Ga2Te4Se (#12) by r2SCAN+D4 (remark: doubtful: the cell and its end members may not have kept one structure) → energy of mixing ΔE_mix (reference states: Ga2Se5 and Ga2Te5, both in space group C2/m) 61.31 meV atom⁻¹